compound  space group  system  method  remark  result  measured
MgIr2Sn2  P-3m1  -  TM  doubtful: it includes the strain energy of another functional's geometry  E_form -0.34 eV atom⁻¹  -
Ag2CuSbTe4  I-42m  Mg_Cu defect, 1 in 5  r2SCAN  -  N(E) within ~0.4 eV of EF 0.392 states/eV per atom  -
Sr2PdPt3Sb4  P-4m2  Sb_Sr^{0} defect, 30-atom cell, from the pure elements  LDA  doubtful: it includes the strain energy of another functional's geometry  E_f 3.13 eV  -
Mg2Nb2O7 (010) surface  C2/m  4.4 Å film  r2SCAN+rVV10  -  theoretical E_gap 4.23 eV  -
Y3Ru2Au (110) surface  P4/mmm  4.8 Å film  r2SCAN  doubtful  N(E) within ~0.2 eV of EF 0.633 states/eV per atom  -
SrVO3 (010) surface  P2_1/m  7.9 Å film  LDA  -  maximum site-projected spin moment 0.962 μB  -
YScCS (11-20) surface  P6_3mc  7.1 Å film  r2SCAN  -  VBM depth below vacuum 3.73 eV  -
Pd6Zn2B  -  (111) thin film, about 9 Å thick (on the ordered crystal's own axes)  PBEsol  -  lattice constant a 5.595 Å; average nearest-neighbor distance ⟨dNN⟩ 2.180 Å; distance between the outermost atomic planes 6.863 Å  -
TaPtS2Se2  Cm  2D form, 2 layers  HSE12s  -  N(E) within ~0.2 eV of EF 0.512 states/eV per atom  -
AgBS2 (001) surface  C2/c  9.2 Å film  BEEF-vdW  doubtful: it includes the strain energy of another functional's geometry  specific surface energy 0.28 J/m^2  -
Fe2PdNi2  P4/mbm  -  MACE-MPA-0 (machine-learned potential)  -  Hill-averaged shear modulus GH 67.27 GPa; E_VRH 177.6 GPa; elastic stiffness constant C11 229.8 GPa; elastic stiffness constant C12 133.8 GPa; elastic stiffness constant C13 119.8 GPa; elastic stiffness constant C33 273.1 GPa  -
Ti3Ni5 (110) surface  P4/mmm  4.3 Å film  HSE06  doubtful: it includes the strain energy of another functional's geometry  specific surface energy 1.95 J/m^2  -
ScMnFeCoC  Pmmm  -  SCAN+rVV10  -  N(E) within ~0.4 eV of EF 0.547 states/eV per atom; spin polarisation near the Fermi level -33.00 %; maximum site-projected spin moment 2.176 μB  -
SnGe2Si2  P-1  Al_Sn defect, 1 in 6  PBEsol  doubtful  energy of substitution 0.12 eV  -
Cs2TeI4  I4/mmm  (101) surface, 19.3 Å film  HISS  doubtful: it includes the strain energy of another functional's geometry  specific surface energy 0.05 J/m^2  -
silver gallium selenide (AgGaSe2)  P-4m2  Ag_Se^{0} defect, 32-atom cell  r2SCAN  doubtful: the moment doesn't fit the electron count, so bands are partly filled on this k-mesh  net μ_spin per cell 0.778 μB; maximum site-projected spin moment 0.092 μB  -
BaSnNb2O8  C2/m  (100) surface, 9.0 Å film  HSE06  -  theoretical lowest direct band-gap energy E_dir 3.026 eV  -
TaV5  P2/m  -  PBEsol  -  lattice constant a 4.302 Å; unit cell dimension b 3.014 Å; unit-cell parameter c 6.729 Å; crystal density 8.741 g/cm³; average nearest-neighbor distance ⟨dNN⟩ 2.531 Å; mean separation ⟨d⟩ between tantalum and its 14 closest neighbors 2.825 Å  -
HfCo6Si6  P6/mmm  Fe substituting for Co, 16.7% Fe  PBEsol  -  N(E) within ~0.4 eV of EF 0.711 states/eV per atom; spin polarisation near the Fermi level -3.01 %; net μ_spin per cell 0.166 μB; maximum site-projected spin moment 0.124 μB  -
NbSn5  Pmma  -  r2SCAN+SOC  -  N(E) within ~0.4 eV of EF 0.432 states/eV per atom  -
YZn6Ga2  P4/mmm  V_Y^{0} defect, 36-atom cell, from the pure elements  PET-OMAD-S (machine-learned potential)  -  E_f 3.14 eV  -
Nb2VS6  Cm  -  HSE06+D3(BJ)  -  E_form -1.25 eV atom⁻¹  -
CoAl3 (100) surface  P4_2/mnm  15.5 Å film  LDA  -  work function Φ 4.49 eV  -
diplatinum silicide (Pt2Si)  P31m  W_Pt defect (4-fold site), 1 in 18  r2SCAN  -  N(E) within ~0.4 eV of EF 0.332 states/eV per atom  -
Ta2Ge  Pnma  (100) surface, 10.2 Å film  HSE06  -  theoretical E_gap 0.00 eV  bulk Ta2Ge (phase not stated): band gap = 0 eV (a metal, no gap)
R-Nb2O5  C2/m  (010) surface, 9.6 Å film  HSE06  -  theoretical E_gap 3.67 eV  Nb2O5 (phase not stated): band gap = 3.4 eV (n-type)
Sc5ZrAu4  P4/mmm  (110) surface, 9.3 Å film  PBEsol  -  specific surface energy 1.28 J/m^2  -
Ca2Au3InAl4  P-4m2  neutral In-on-Au antisite (4-fold site), 30-atom cell  r2SCAN  -  N(E) within ~0.4 eV of EF 0.381 states/eV per atom  -
PtCu3  Pm-3m  Sc substituting for Pt, 1 in 8  PBEsol  -  N(E) within ~0.4 eV of EF 0.405 states/eV per atom  -
Pd2InO4  C2/c  -  AM05  -  N(E) within ~0.4 eV of EF 0.370 states/eV per atom  -
Hf5TaC4N2  P-3m1  -  r2SCAN  -  lattice constant a 3.240 Å; unit-cell parameter c 15.80 Å  -
nickel tungstate (NiWO4)  P2_1/c  (010) surface, 4.7 Å film  vdW-DF-cx  -  E_vac − E_CBM 6.23 eV  -